First-principles data

WNbO₅ (space group P4/nmm) by MS0 -> mean atomic volume 14 Å^3/atom